Simulation summary

NaTlS2 (I-42d) was studied in PBEsol, where its mass density equals 4.38 g cm⁻³.
Within r2SCAN, Co<sub>2</sub>Ni<sub>7</sub>H<sub>3</sub> (P-31m, trigonal) is found to have a mass density of 8.73 g cm⁻³, a cohesion energy of 4.05 eV atom⁻¹ and a DOS at the Fermi level of 0.986 per eV per atom.
Within r2SCAN, ScMn6GaPb5 (Pmm2) is found to have a mass density of 8.59 g cm⁻³, an E<sub>hull</sub> (compound itself excluded from the hull) of 93 meV per atom, a cohesion energy of 3.14 eV atom⁻¹ and a DOS at the Fermi level of 0.66 per eV per atom.
Within r2SCAN+rVV10, Mn<sub>5</sub>Fe<sub>2</sub>S<sub>8</sub> (Amm2, orthorhombic) is found to have a mass density of 3.41 g cm⁻³, an E<sub>hull</sub> (compound itself excluded from the hull) of 37 meV per atom and a cohesion energy of 4.34 eV atom⁻¹.
Within r2SCAN, ZrCu<sub>2</sub>P<sub>2</sub> (P-3m1, trigonal) is found to have a mass density of 6.04 g cm⁻³, an E<sub>hull</sub> (compound itself excluded from the hull) of -93 meV per atom, a cohesion energy of 4.83 eV atom⁻¹ and a DOS at the Fermi level of 0.11 per eV per atom.
InOCl (Pmmn, orthorhombic) was studied in r2SCAN+rVV10, where its mass density equals 4.75 g cm⁻³, its E<sub>hull</sub> (compound itself excluded from the hull) equals -5 meV per atom and its cohesion energy equals 3.98 eV atom⁻¹. In the lab, it shows a density of 4.64 g/cm³.
Zr2V3Fe (P63/mmc) was studied in r2SCAN, where its mass density equals 6.66 g cm⁻³, its E<sub>hull</sub> (compound itself excluded from the hull) equals 7 meV per atom, its cohesion energy equals 5.06 eV atom⁻¹ and its DOS at the Fermi level equals 0.81 per eV per atom.
Cu<sub>2</sub>WO<sub>4</sub> (I4<sub>1</sub>/a, tetragonal) was studied in r2SCAN, where its mass density equals 4.22 g cm⁻³, its E<sub>hull</sub> (compound itself excluded from the hull) equals 176 meV per atom and its cohesion energy equals 5.24 eV atom⁻¹.
Within r2SCAN+U, BiCdO2Cl (P21/m) is found to have a mass density of 6.79 g cm⁻³ and an E<sub>hull</sub> (compound itself excluded from the hull) of -31 meV per atom.
Within PBEsol, SrTa2O6 (P4/mmm) is found to have a mass density of 7.38 g cm⁻³.
Within r2SCAN, LiRuGe (Cmcm, orthorhombic) is found to have a mass density of 7.54 g cm⁻³, an E<sub>hull</sub> (compound itself excluded from the hull) of 1 meV per atom, a cohesion energy of 4.24 eV atom⁻¹ and a DOS at the Fermi level of 0.29 per eV per atom.
PbFeO3 (Pm-3m) was studied in r2SCAN, where its mass density equals 8.95 g cm⁻³, its E<sub>hull</sub> (compound itself excluded from the hull) equals 69 meV per atom, its cohesion energy equals 4.53 eV atom⁻¹ and its DOS at the Fermi level equals 0.14 per eV per atom.